Relaxed structures from a DFT study of these cases:
- an O vacancy with added 2 H near the interface of Al2O3 on In0.5Ga0.5As(110)
- an O vacancy near the interface of Al2O3 on In0.5Ga0.5As(110)

They can include metastable forms and reference structures, such as a clean host or a free molecule. Learned potentials proposed many of the starting structures, and made any amorphous part.

A periodic cell (Al60As54Ga30H6In24O89, charge +2), relaxed in r2SCAN:
263
Lattice="11.849 0 0 0 12.4576 0 0.4713 -0.3127 30.4117" pbc="T T T"
As 1.595 4.086 0.124
As 1.566 8.188 0.181
As 7.313 8.252 0.161
As 1.547 12.375 0.321
As 7.809 4.13 0.398
Ga 3.037 6.15 0.47
Ga 9.048 1.893 0.618
Ga 8.861 6.455 0.645
Ga 8.882 10.037 0.701
Ga 2.672 10.25 0.819
As 7.683 12.281 0.766
Ga 2.662 2.035 0.863
H 8.473 12.288 2.059
In 0.156 4.092 2.332
In 6.07 4.115 2.444
In 0.216 8.18 2.429
In 6.006 8.167 2.444
In 0.094 12.305 2.503
As 10.432 1.989 2.63
As 4.394 2.074 2.595
As 4.386 6.114 2.56
As 10.38 6.165 2.558
As 4.35 10.207 2.607
As 10.378 10.194 2.632
In 5.781 12.355 2.65
Ga 8.936 1.96 4.637
As 7.598 4.044 4.597
As 1.634 4.062 4.555
Ga 3.073 6.092 4.637
Ga 8.968 6.125 4.624
As 1.69 8.158 4.611
As 7.566 8.177 4.582
Ga 8.923 10.248 4.633
As 1.677 12.34 4.617
As 7.541 12.339 4.63
Ga 3.005 2 4.668
Ga 3.013 10.247 4.691
In 11.893 4.026 6.639
In 11.897 8.166 6.648
As 10.297 1.944 6.727
As 4.379 1.964 6.739
In 6.007 4.021 6.692
As 4.397 6.082 6.724
As 10.298 6.097 6.721
In 5.993 8.157 6.685
As 4.4 10.24 6.738
As 10.307 10.253 6.681
In 5.97 12.339 6.715
In 11.904 12.334 6.667
Ga 8.939 10.24 8.727
Ga 8.935 1.935 8.807
Ga 2.978 1.968 8.784
As 1.612 4.028 8.763
As 7.578 4.011 8.817
Ga 3.005 6.09 8.756
Ga 8.951 6.081 8.803
As 1.628 8.156 8.755
As 7.59 8.154 8.789
Ga 3.002 10.223 8.772
As 1.656 12.32 8.756
As 7.578 12.316 8.78
As 4.361 6.095 10.836
In 11.891 8.13 10.834
As 4.386 10.191 10.835
As 10.309 10.227 10.785
In 5.893 12.332 10.771
In 11.909 12.31 10.816
As 10.293 1.919 10.922
As 4.352 1.963 10.87
In 5.965 4.016 10.887
In 11.902 3.984 10.87
As 10.284 6.054 10.923
In 6.003 8.136 10.874
Ga 8.831 10.329 12.727
As 1.796 12.262 12.825
As 7.466 -0.082 12.855
Ga 2.985 6.053 12.868
Ga 3.051 10.127 12.896
Ga 3.108 1.904 13.006
Ga 8.895 1.945 12.979
As 1.686 3.96 12.95
Ga 8.885 6.066 12.981
As 1.549 8.141 12.983
As 7.563 8.174 13.015
As 7.508 3.999 13.05
In 11.956 -0.105 14.734
As 10.111 10.496 14.798
As 4.309 5.968 14.948
As 10.485 1.988 15.014
In 11.622 8.256 14.988
As 4.364 10.104 15.018
In 12.022 4.124 15.064
As 10.217 6.051 15.08
In 5.92 7.992 15.074
In 6.167 12.036 15.107
As 4.446 1.733 15.208
In 5.95 3.862 15.181
As 8.561 11.552 16.437
Ga 2.614 6.397 16.676
Ga 2.712 9.951 16.826
As 1.571 12.246 16.991
Ga 2.819 2.072 17.068
As 7.947 3.461 17.153
Ga 8.961 5.73 17.201
As 1.054 8.214 17.17
As 1.535 4.266 17.308
Ga 9.999 1.967 17.421
Ga 8.399 9.389 17.353
As 7.086 7.371 17.456
H 9.847 8.778 17.909
H 3.559 9.608 18.185
O 3.593 6.764 18.273
H 10.809 10.329 18.354
O 11.037 3.053 18.547
H 7.323 3.53 18.532
Al 11.526 11.72 18.597
O 10.581 0.71 18.87
O 3.498 1.574 18.881
O 9.994 5.631 18.945
O 5.093 4.234 19.122
Al 11.496 4.677 19.228
Al 2.286 0.268 19.374
Al 3.921 5.479 19.418
Al 3.955 8.099 19.408
O 8.117 10.013 19.385
O 5.351 9.214 19.57
Al 9.924 9.269 19.648
Al 7.123 8.534 19.764
O 0.902 11.421 19.834
Al 11.312 1.993 20.02
Al 4.137 2.843 19.971
O 6.403 11.736 19.993
O 8.86 7.883 20.071
O 2.871 4.246 20.186
O 3.335 11.377 20.173
O 1.243 1.519 20.273
Al 9.045 6.213 20.342
O 2.387 8.512 20.298
O 6.006 2.405 20.375
Al 6.331 4.141 20.418
O 0.786 5.839 20.365
O 4.616 6.756 20.448
Al 5.011 10.767 20.364
Al 1.974 10.238 20.538
O 7.414 5.533 20.588
O 11.443 8.705 20.568
Al 8.224 11.259 20.731
Al 6.417 0.798 20.84
O 11.167 3.746 20.809
O 9.992 10.733 20.783
Al 0.902 7.546 20.871
O 8.163 0.624 21.055
Al 1.752 4.732 21.47
O 6.756 8.098 21.496
O 10.738 1.269 21.627
Al 5.944 6.479 21.618
O 3.668 2.309 21.658
Al 2 1.915 21.813
O 5.427 4.665 21.854
O 9.943 6.047 21.894
Al 11.206 10.075 21.917
O 5.18 0.429 21.986
O 1.245 10.07 22.133
O 4.992 10.247 22.091
Al 9.062 1.509 22.227
Al 10.359 4.333 22.263
O 7.753 10.676 22.401
O 1.284 3.32 22.53
O 8.947 3.27 22.566
Al 6.507 9.419 22.645
O 2.693 5.547 22.707
O 0.655 7.199 22.683
O 1.559 0.58 22.91
Al 11.609 0.503 22.957
Al 4.939 2.05 22.97
Al 10.72 7.266 23.025
O 10.489 8.987 23.143
O 5.23 6.68 23.205
Al 4.725 11.666 23.176
O 6.667 2.149 23.328
O 11.105 11.359 23.268
Al 4.386 5.099 23.35
O 11.289 4.518 23.726
Al 1.964 9.729 23.7
O 9.034 0.583 23.756
Al 2.018 6.701 23.929
O 2.927 8.276 23.862
Al 7.695 3.394 23.977
O 4.407 3.478 24.08
O 3.187 10.995 24.127
Al 7.926 11.617 24.101
O 4.199 0.794 24.178
O 6.128 8.824 24.239
O 6.17 11.672 24.16
O 11.381 1.685 24.257
Al 0.639 3.135 24.285
Al 4.553 7.729 24.434
Al 2.429 0.618 24.489
O 7.006 4.808 24.601
O 10.195 6.81 24.631
Al 10.717 10.146 24.562
O 2.169 2.304 24.936
O 3.614 6.089 24.922
O 0.713 9.776 24.908
O 8.857 10.367 24.937
Al 9.82 1.494 25.095
O 8.877 2.971 25.279
Al 11.301 5.418 25.287
O 0.956 6.479 25.409
Al 5.735 0.344 25.5
Al 3.77 2.86 25.605
O 7.5 0.286 25.91
O 12.162 3.898 25.87
Al 6.561 8.545 25.941
Al 3.257 11.009 25.97
O 2.102 -0.124 26.056
O 7.546 7.056 26.053
Al 9.299 7.088 26.145
Al 6.892 5.348 26.234
O 4.828 8.211 26.179
O 10.764 10.346 26.35
O 4.987 1.767 26.387
O 4.872 11.414 26.365
Al 3.802 5.658 26.652
O 10.22 5.696 26.747
O 10.134 1.446 26.794
O 3.023 4.031 26.767
Al 0.625 9.965 26.77
Al 8.981 10.146 26.763
O 2.498 9.713 26.851
O 5.405 5.432 27.016
O 7.124 9.857 26.969
Al 8.985 3.076 27.087
Al 1.196 6.862 27.177
Al 1.354 3.713 27.305
O 9.438 8.418 27.285
O 7.763 4.347 27.438
O 2.914 6.983 27.475
Al 7.862 0.336 27.644
O 12.132 8.309 27.593
Al 3.73 8.585 27.562
Al 1.762 0.354 27.838
O 0.949 2.003 27.809
Al 5.745 10.724 27.788
O 0.486 11.497 27.936
O 9.069 11.521 27.943
O 0.738 5.315 27.971
O 8.01 1.997 28.142
Al 4.939 1.266 28.173
Al 11.085 1.884 28.21
O 6.239 -0.1 28.323
O 3.381 0.589 28.338
O 10.389 3.526 28.267
Al 10.843 5.233 28.343
Al 10.642 8.28 28.627
O 4.705 9.592 28.562
Al 6.973 3.355 28.797
Al 10.706 11.514 28.77
O 5.443 2.649 29.04
O 10.48 6.624 29.349
O 10.671 0.748 29.472
O 10.553 9.848 29.483
H 4.576 5.853 29.731

A periodic cell (Al60As54Ga30H6In24O89), relaxed in r2SCAN:
263
Lattice="11.849 0 0 0 12.4576 0 0.4713 -0.3127 30.4117" pbc="T T T"
As 1.617 4.093 0.137
As 7.349 8.244 0.134
As 1.602 8.208 0.177
As 1.593 12.396 0.33
As 7.833 4.124 0.409
Ga 3.055 6.158 0.473
Ga 9.08 1.875 0.612
Ga 8.892 6.445 0.634
Ga 8.915 10.031 0.677
Ga 2.71 10.27 0.813
As 7.716 12.272 0.778
Ga 2.708 2.055 0.859
H 8.502 12.281 2.073
In 0.184 4.106 2.337
In 6.094 4.139 2.445
In 0.241 8.2 2.415
In 6.034 8.184 2.416
As 10.409 6.181 2.545
In 0.127 12.323 2.496
As 10.458 2.003 2.617
As 4.426 2.099 2.593
As 4.409 6.137 2.553
As 4.385 10.227 2.596
As 10.403 10.213 2.609
In 5.807 12.379 2.65
Ga 8.953 1.989 4.614
As 1.655 4.093 4.552
As 7.62 4.078 4.583
Ga 3.09 6.125 4.627
Ga 8.989 6.159 4.603
As 1.71 8.193 4.591
As 7.583 8.208 4.552
Ga 8.939 10.282 4.602
As 1.7 12.37 4.607
As 7.553 12.372 4.632
Ga 3.025 2.031 4.659
Ga 3.038 10.279 4.676
In 11.907 4.067 6.632
In 11.911 8.215 6.623
As 10.319 10.3 6.636
As 4.386 2.006 6.726
As 10.315 1.984 6.683
In 6.012 4.066 6.668
As 4.401 6.126 6.708
As 10.316 6.143 6.687
In 5.997 8.2 6.651
As 4.411 10.288 6.722
In 5.982 12.386 6.73
In 11.921 12.375 6.654
As 1.649 -0.086 8.747
Ga 2.995 6.138 8.742
As 1.635 8.217 8.721
As 7.589 8.215 8.736
Ga 8.94 10.301 8.673
As 7.582 -0.078 8.791
Ga 2.988 2.009 8.781
Ga 8.955 1.989 8.759
As 1.614 4.071 8.752
As 7.593 4.061 8.762
Ga 8.95 6.143 8.76
Ga 3.008 10.288 8.763
As 10.274 10.298 10.72
In 5.941 -0.059 10.845
In 11.891 -0.087 10.815
In 5.969 4.054 10.823
As 4.379 6.129 10.784
In 5.97 8.197 10.804
In 11.884 8.221 10.798
As 4.4 10.285 10.805
As 4.348 2.005 10.854
As 10.282 1.989 10.854
In 11.892 4.063 10.863
As 10.281 6.134 10.859
Ga 8.771 10.322 12.664
As 1.73 -0.11 12.846
As 1.678 8.231 12.843
Ga 8.865 1.976 12.902
As 1.693 4.091 12.922
Ga 8.849 6.112 12.896
Ga 3.052 6.167 12.855
As 7.491 8.192 12.931
Ga 3.1 10.276 12.9
As 7.443 -0.059 12.974
Ga 3.028 2.003 12.964
As 7.467 4.047 12.973
As 10.208 10.285 14.569
In 11.821 -0.142 14.739
In 11.776 8.23 14.781
As 10.405 2.013 14.85
As 10.283 6.101 14.908
In 11.957 4.086 14.996
As 4.265 6.183 15.013
As 4.419 10.312 15.021
As 4.288 1.964 15.149
In 5.839 4.068 15.086
In 5.985 8.208 15.123
In 6.082 -0.025 15.301
Ga 8.917 10.534 16.615
Ga 2.46 6.377 16.74
Ga 2.722 9.995 16.783
As 7.814 3.963 16.885
Ga 9.335 1.897 17.049
Ga 8.967 6.138 16.995
As 1.482 12.223 16.95
Ga 2.669 1.988 17.058
As 1.005 8.277 17.084
As 7.686 8.273 17.195
H 10.495 10.904 17.185
As 1.326 4.165 17.342
As 7.716 0.057 17.381
H 7.139 3.911 18.233
H 3.478 9.619 18.2
O 3.511 6.673 18.305
O 10.551 2.579 18.423
Al 11.325 11.306 18.584
O 9.897 5.504 18.81
H 10.75 9.645 18.755
O 3.372 1.486 18.864
Al 11.087 4.199 18.955
O 5.047 4.132 19.115
O 10.456 0.157 19.222
Al 2.154 0.102 19.321
Al 3.866 5.371 19.425
Al 3.907 7.991 19.449
O 5.291 9.112 19.567
O 0.881 11.076 19.646
Al 7.153 8.644 19.676
O 5.991 11.817 19.695
O 8.166 10.082 19.838
Al 11.087 1.602 19.943
Al 4.094 2.714 19.948
O 8.846 7.777 19.902
Al 9.883 9.19 20.021
O 2.873 4.119 20.21
O 1.093 1.298 20.251
Al 9.043 6.117 20.251
Al 4.906 10.694 20.311
O 3.227 11.321 20.294
O 6.013 2.353 20.416
Al 6.298 4.083 20.395
O 4.617 6.639 20.436
O 2.359 8.404 20.375
O 7.389 5.479 20.509
O 0.867 5.773 20.539
Al 1.947 10.121 20.591
Al 6.359 0.674 20.675
O 10.898 3.556 20.653
Al 0.926 7.41 21.04
O 11.318 8.432 20.979
O 8.076 0.51 21.145
O 10.179 10.641 21.109
Al 8.527 11.233 21.073
O 6.8 8.065 21.434
Al 1.787 4.651 21.501
O 3.611 2.135 21.624
Al 5.989 6.444 21.571
O 10.661 1.186 21.725
Al 1.911 1.795 21.733
O 9.899 5.962 21.849
O 5.493 4.594 21.888
O 5.346 0.43 22.066
O 5.074 10.241 22.072
Al 10.277 4.224 22.191
Al 11.311 9.933 22.208
O 1.288 10 22.232
Al 9.006 1.446 22.278
O 1.214 3.218 22.46
O 8.785 3.185 22.623
Al 6.558 9.362 22.618
O 7.846 10.601 22.598
O 2.724 5.441 22.774
O 0.685 7.12 22.848
O 1.499 0.522 22.927
Al 11.555 0.432 23.04
Al 4.901 1.978 22.963
Al 10.722 7.205 22.99
O 5.254 6.663 23.156
Al 4.792 11.633 23.197
Al 4.441 5.065 23.351
O 10.521 8.902 23.413
O 11.173 11.291 23.487
O 11.222 4.398 23.674
O 9.023 0.516 23.794
Al 2.024 9.668 23.808
O 6.504 1.959 23.897
O 2.966 8.202 23.908
O 4.355 3.43 24.017
Al 2.062 6.62 23.979
O 4.146 0.755 24.144
Al 7.624 3.304 24.127
Al 0.592 3.066 24.24
O 6.189 8.775 24.228
O 3.262 10.916 24.16
Al 7.95 11.543 24.235
O 6.205 11.654 24.226
O 11.344 1.622 24.324
Al 4.614 7.685 24.432
Al 2.402 0.599 24.475
O 10.161 6.663 24.59
O 6.913 4.741 24.681
Al 10.767 10.098 24.761
O 2.14 2.284 24.928
O 3.719 6.044 24.949
O 0.77 9.719 25.025
O 8.928 10.348 25.091
Al 9.774 1.423 25.161
Al 11.292 5.346 25.237
Al 5.901 0.614 25.31
O 8.892 2.945 25.345
O 0.984 6.388 25.436
Al 3.753 2.844 25.56
O 12.148 3.851 25.831
O 7.612 0.31 25.94
Al 6.609 8.531 25.943
Al 3.363 11.048 25.99
O 2.133 -0.137 26.052
O 7.572 7.021 26.062
Al 9.328 7.023 26.125
O 4.882 8.194 26.176
Al 6.89 5.334 26.303
O 5.006 1.82 26.364
O 4.948 11.515 26.381
O 10.832 10.321 26.543
O 3.043 4.02 26.737
Al 3.855 5.635 26.685
O 10.262 5.652 26.752
O 10.157 1.409 26.85
O 2.592 9.741 26.884
Al 0.733 9.943 26.86
Al 9.006 10.09 26.881
O 7.159 9.823 27.005
Al 9.024 3.062 27.143
Al 1.37 3.684 27.235
O 5.44 5.45 27.152
Al 1.24 6.808 27.176
O 9.489 8.342 27.287
O 7.798 4.336 27.477
O 2.956 6.977 27.469
O 12.211 8.264 27.627
Al 3.796 8.578 27.562
Al 7.901 0.326 27.688
Al 1.817 0.358 27.821
O 0.986 1.995 27.802
Al 5.776 10.756 27.761
O 0.786 5.26 27.969
O 0.586 11.488 27.991
O 9.08 11.496 28.014
Al 4.982 1.244 28.124
Al 11.133 1.86 28.237
O 8.043 1.99 28.189
O 3.419 0.595 28.342
O 10.432 3.499 28.303
Al 10.895 5.203 28.345
O 6.292 -0.098 28.366
Al 10.704 8.238 28.625
O 4.771 9.595 28.556
Al 10.765 11.478 28.736
Al 6.986 3.342 28.822
O 5.46 2.623 29.028
O 10.537 6.589 29.358
O 10.726 0.708 29.484
O 10.595 9.813 29.469
H 4.592 5.856 29.735

A periodic cell (Al60As54Ga30H6In24O89, charge +2), relaxed in r2SCAN:
263
Lattice="11.849 0 0 0 12.4576 0 0.4713 -0.3127 30.4117" pbc="T T T"
As 7.332 8.215 0.147
As 1.533 4.033 0.173
As 1.529 8.146 0.202
As 7.801 4.096 0.425
As 1.497 12.318 0.37
Ga 2.983 6.094 0.499
Ga 9.057 1.867 0.63
Ga 8.87 6.409 0.643
Ga 8.893 10.004 0.706
Ga 2.641 10.204 0.844
As 7.694 12.25 0.791
Ga 2.593 1.984 0.909
H 8.468 12.266 2.091
In 0.126 4.065 2.382
In 6.029 4.089 2.447
In 5.993 8.137 2.424
In 0.184 8.154 2.447
As 4.36 2.042 2.603
As 4.356 6.095 2.571
As 10.354 6.138 2.577
As 4.335 10.176 2.612
In 0.064 12.271 2.553
As 10.408 1.961 2.656
As 10.347 10.164 2.667
In 5.758 12.33 2.658
Ga 8.89 1.944 4.64
As 7.556 4.03 4.591
As 1.61 4.051 4.585
Ga 8.923 6.114 4.623
As 1.659 8.151 4.618
As 7.521 8.163 4.584
Ga 2.972 1.983 4.681
Ga 3.041 6.087 4.65
Ga 2.988 10.236 4.694
Ga 8.877 10.233 4.658
As 1.646 12.323 4.655
As 7.497 12.325 4.655
In 11.853 8.174 6.642
As 10.262 1.94 6.713
In 5.947 4.022 6.666
In 11.853 4.025 6.653
As 4.347 6.087 6.741
As 10.26 6.099 6.709
In 5.939 8.161 6.68
As 4.353 10.246 6.749
As 10.255 10.254 6.713
In 5.925 12.339 6.746
In 11.862 12.326 6.699
As 4.33 1.958 6.753
As 1.577 8.178 8.748
Ga 8.893 1.947 8.775
Ga 2.928 1.959 8.795
As 1.566 4.029 8.778
As 7.538 4.018 8.758
Ga 2.943 6.102 8.769
Ga 8.888 6.101 8.768
As 7.532 8.175 8.778
Ga 2.946 10.248 8.776
Ga 8.879 10.259 8.762
As 1.582 12.327 8.81
As 7.527 12.338 8.819
In 5.914 4.009 10.8
As 4.335 6.095 10.823
In 5.929 8.168 10.848
In 11.809 8.188 10.802
As 4.342 10.245 10.828
In 5.892 -0.109 10.858
As 10.222 1.944 10.887
As 4.297 1.956 10.872
In 11.825 4.021 10.862
As 10.226 6.096 10.868
As 10.202 10.262 10.856
In 11.825 12.325 10.881
Ga 2.965 6.131 12.85
As 1.605 8.193 12.846
Ga 8.831 1.933 12.932
Ga 2.954 1.962 12.941
As 1.614 4.047 12.934
As 7.442 4.014 12.941
Ga 8.809 6.08 12.893
Ga 3.009 10.239 12.878
Ga 8.771 10.291 12.866
As 1.643 12.311 12.944
As 7.402 -0.102 13.015
As 7.465 8.16 12.995
In 11.765 8.158 14.809
As 10.25 10.271 14.833
As 10.386 1.932 14.918
In 5.745 4.113 14.949
As 10.22 6.076 14.927
In 11.885 4.059 15
As 4.109 6.154 15.034
As 4.317 10.193 15.004
In 11.924 12.279 15.016
As 4.245 1.998 15.106
In 5.891 8.113 15.112
In 5.867 -0.107 15.18
As 7.635 4.08 16.794
Ga 2.359 6.323 16.84
Ga 2.694 9.814 16.807
Ga 8.932 10.12 16.844
As 7.869 -0.063 17.041
Ga 9.124 2.136 16.959
Ga 8.937 6.174 17.017
Ga 2.747 2.092 17.072
As 1.847 12.199 17.116
As 0.884 8.218 17.173
As 7.489 8.159 17.276
As 1.196 4.114 17.378
H 6.955 3.913 18.116
H 3.54 9.376 18.125
H 10.12 9.977 18.126
H 7.106 -0.113 18.331
O 3.525 6.657 18.297
O 9.914 2.86 18.547
O 3.755 1.808 18.706
O 9.896 5.78 18.805
Al 10.932 4.345 18.912
O 10.978 0.591 19.232
O 5.247 4.316 19.179
Al 0.584 12.233 19.161
Al 3.439 0.13 19.32
Al 3.9 8.024 19.408
O 5.252 -0.202 19.511
Al 3.989 5.463 19.464
O 5.329 9.053 19.493
Al 10.484 9.351 19.656
O 0.475 10.556 19.684
O 8.982 8.239 19.839
Al 7.167 8.773 19.761
Al 4.308 2.915 19.962
Al 10.458 1.967 20.05
O 1.842 0.668 20.184
O 3.01 4.187 20.19
Al 9.088 6.51 20.249
O 7.18 10.518 20.179
O 3.337 10.952 20.169
Al 5.185 10.61 20.304
O 6.174 2.463 20.386
Al 6.502 4.219 20.444
O 2.37 8.312 20.368
O 7.493 5.697 20.48
O 4.646 6.737 20.468
Al 1.907 10.013 20.533
Al 6.305 0.742 20.575
O 10.854 3.685 20.601
O 0.887 5.704 20.592
O 11.439 8.431 20.864
O 10.013 10.583 20.882
Al 0.987 7.349 21.05
O 8.009 0.522 21.067
Al 8.422 11.219 21.195
Al 1.875 4.586 21.485
O 6.917 8.107 21.491
Al 2.102 1.616 21.65
O 3.782 2.149 21.562
Al 6.014 6.544 21.591
O 10.341 1.345 21.746
O 9.956 6.154 21.809
O 5.645 4.691 21.912
O 5.43 0.358 22.023
Al 10.323 4.406 22.146
Al 11.263 10.005 22.068
O 5.158 10.22 22.091
O 1.266 3.062 22.248
O 1.266 10.021 22.192
Al 8.554 1.597 22.435
O 8.863 3.447 22.592
Al 6.642 9.393 22.702
O 2.763 5.33 22.835
O 7.912 10.652 22.765
O 1.436 0.498 22.884
Al 11.426 0.544 22.919
Al 5.061 1.949 22.919
O 0.742 7.165 22.854
Al 10.785 7.276 23.021
O 6.869 2.155 23.246
O 5.243 6.725 23.157
Al 4.801 11.609 23.172
O 10.535 8.972 23.32
O 11.052 11.366 23.313
Al 4.57 5.063 23.418
O 11.396 4.508 23.55
Al 1.996 9.65 23.744
O 8.97 0.601 23.889
O 2.972 8.203 23.943
O 4.539 3.364 24.017
Al 7.684 3.547 24.018
Al 2.115 6.591 23.98
O 4.174 0.742 24.072
Al 0.678 3.091 24.105
O 3.243 10.913 24.125
O 11.367 1.713 24.228
O 6.218 8.781 24.288
O 6.157 11.64 24.269
Al 2.399 0.56 24.406
Al 7.927 11.621 24.383
Al 4.629 7.71 24.467
O 10.199 6.697 24.588
O 6.78 4.8 24.71
Al 10.74 10.176 24.684
O 2.191 2.28 24.802
O 3.783 6.023 24.968
O 0.759 9.825 24.967
Al 9.843 1.591 25.093
O 8.907 10.362 25.13
Al 11.35 5.361 25.203
O 8.873 3.062 25.299
O 1.025 6.39 25.428
Al 3.79 2.774 25.504
Al 5.709 0.229 25.625
O 12.184 3.836 25.729
O 2.161 -0.124 26.024
O 7.471 0.203 26.01
Al 6.618 8.524 26.003
Al 3.262 10.954 25.957
O 7.595 7.017 26.09
Al 9.359 7.026 26.144
O 4.883 8.2 26.218
O 4.95 1.681 26.378
Al 6.868 5.364 26.358
O 10.821 10.292 26.488
O 4.854 11.329 26.46
O 3.071 3.956 26.683
Al 3.862 5.589 26.706
O 10.305 5.644 26.724
O 10.125 1.473 26.789
Al 0.686 9.912 26.834
O 2.538 9.671 26.887
Al 9.027 10.079 26.908
Al 8.993 3.066 27.127
O 7.15 9.809 27.085
Al 1.374 3.654 27.152
O 5.435 5.463 27.233
Al 1.239 6.785 27.179
O 9.49 8.334 27.322
O 7.787 4.341 27.484
O 2.951 6.929 27.481
O 12.189 8.235 27.611
Al 3.766 8.531 27.596
Al 7.865 0.295 27.736
O 0.961 1.984 27.737
Al 1.791 0.35 27.787
O 0.798 5.208 27.927
Al 5.745 10.662 27.888
O 0.56 11.484 27.956
O 9.096 11.504 28.023
Al 4.921 1.247 28.206
Al 11.11 1.867 28.207
O 8.003 1.978 28.159
O 10.403 3.497 28.288
Al 10.907 5.182 28.333
O 6.222 -0.131 28.382
O 3.368 0.576 28.391
O 4.711 9.519 28.648
Al 10.709 8.216 28.657
Al 6.973 3.344 28.828
Al 10.773 11.481 28.787
O 5.435 2.648 29.021
O 10.538 6.554 29.358
O 10.712 0.727 29.466
O 10.595 9.803 29.487
H 4.517 5.791 29.761
